[MACE-MPA-0 (machine-learned potential)] PdPtLa2As2 in P-6m2: cell volume per atom = 22.9 Å³/atom
[DFT (PBEsol)] AgLa3Mg2 in P4/mmm: cell volume per atom = 28.6 Å³/atom
[DFT (PBEsol)] CuAg2O in C2/m: cell volume per atom = 13.3 Å³/atom
[EAM (force field)] Pd2Ag5 in C2/m: cell volume per atom = 16.2 Å³/atom